First-principles data

crystal & system & theory & remark & result \\
\hline
F-terminated α-Al2O3(0001) (10.2 F/nm²) & ligand transfer F* + Al(CH3)3 → CH3* + AlF(CH3)2, which hands CH3 to a top Al atom (originally bonded to 2 O and 2 F; already with 1 CH3 in place of as many F), simulation cell with a 1.37 nm² cross-section parallel to the surface & HSE06-D3(BJ)//r²SCAN+rVV10 & not checked against measurements; the ligand ends on another atom; the starting surface has a lower form & ΔE (most strongly bound state found → separated products) 1.91 eV \\
F-terminated Si(100)-(2×1), one F per dimer atom & etch step Cl(g) → Cl (on the site's own Si), with the surface's Si-Si parted (the first reaction of Cl• near the Si-Si dimer bond of (*Si)2(*SiF)SiF), simulation cell with a 1.18 nm² cross-section parallel to the surface & HSE06-D3(BJ)//r²SCAN+rVV10 with a ωB97M-V cluster correction & not checked against measurements; the path was followed in a higher electronic state; without the halogen atom's spin-orbit coupling & ΔE from the separated reactants to the product -1.79 eV \\
F-terminated m-HfO2(-111) (18.3 F nm⁻²) & ligand transfer F* + SiCl(CH3)3 → Cl* + SiF(CH3)3, which hands Cl to a top Hf atom (originally bonded to 5 F and 3 O), simulation cell with a 1.31 nm² cross-section parallel to the surface & rev-vdW-DF2//r²SCAN+rVV10 & not checked against measurements; a surface atom is also pulled from its site; the starting site has a lower form; the surface is metastable, as it has a lower form & ΔE_rxn (separated reactants → adsorbed products, before desorption) 0.12 eV \\
reaction Mo(CH2CHCH2)Cp(CO)2* → MoCp(CO)2* + CH2CHCH2* on Mo(111) & - & rev-vdW-DF2 & this method puts whole depositions too far uphill & surface reaction energy ΔE, each adsorbate in its own cell -0.61 eV \\
CH3CH(CH2)CH3 transfer from adsorbed Al(CH3CH(CH2)CH3)F to the Al/Ru-terminated RuAl(110) surface leaving adsorbed AlF & - & rev-vdW-DF2 & this method puts whole depositions too far uphill & surface reaction energy ΔE, each adsorbate in its own cell -0.41 eV \\
H-covered Ge(111) with one adatom bound to each topmost Ge & etch step (*Ge)3GeH + Br2(g) → (*Ge)2GeHBr + *GeBr (Br2 breaking the Ge-Ge back bond), computational cell spanning 1.25 nm² in the surface plane & r²SCAN+rVV10 & not checked against measurements; a ligand bridges two atoms, which the equation doesn't show; other bonds change too & reaction energy ΔEr (product relative to isolated reactants) -0.13 eV \\
the reaction HCOOH* → CHOH* + O* on Ir(211) precovered with 9.1 CO per nm² & 1.09 nm² cell & optB88-vdW//rev-vdW-DF2 & not checked against measurements & surface reaction energy ΔE, each adsorbate in its own cell 1.06 eV \\
amorphous GeSe & reaction Ge-Se + NH3 → Ge-NH2 + H-Se of one molecule with one Ge-Se bond, at one 2.4 Å bond picked as typical, with the attacked Ge bonded to 4 Se, and the leaving Se to 2 Ge at an angle of 98° to the bond & PBE0-D3(BJ) on r²SCAN+rVV10 geometries & the same calculation in r2SCAN+rVV10 missed its lab check on reaction energies; a learned potential made the glass & product-state energy with the free molecule plus empty glass as the zero of energy (negative = more stable) 1.13 eV \\
dissociation of adsorbed SiH2OC(CH3)(CHC(CH3)(O)) into adsorbed acetylacetonate (acac) and adsorbed SiH2 on the Co/Si-terminated (110) surface of CoSi2 & acac: acetylacetonate & rev-vdW-DF2 & not checked against measurements & surface reaction energy ΔE, each adsorbate in its own cell 0.26 eV \\
reaction AlCl* → Al* + Cl* on Al-terminated D023-ZrAl3(110) & - & rev-vdW-DF2 & this method puts whole depositions too far uphill & surface reaction energy ΔE, each adsorbate in its own cell -0.34 eV \\
MoSi2(10-11) surface reaction SiI3* → SiI2* + I* (hexagonal crystal structure, Si-terminated slab) & - & RPBE//rev-vdW-DF2 & not checked against measurements; the surface itself rearranges; an adsorbate has partly split & surface reaction energy ΔE, each adsorbate in its own cell -0.80 eV \\
reaction Al(Me-amd)I* → Al(Me-amd)* + I* on Al/Cu-terminated η2-CuAl(001) (axes b < c < a) & Me-amd: N,N'-dimethylacetamidinate & r²SCAN+rVV10//rev-vdW-DF2 & this method puts whole depositions too far uphill & surface reaction energy ΔE, each adsorbate in its own cell 0.82 eV \\